| compound | theory | d_min(C–Rh), adsorbate C to surface Rh [Å] | d_max(C-C) within the adsorbate [Å] |
|---|---|---|---|
| adsorbed cyclo-C(CH2)CHCHCHCH on the (111) surface of rhodium | rev-vdW-DF2 | 2.11 | 1.48 |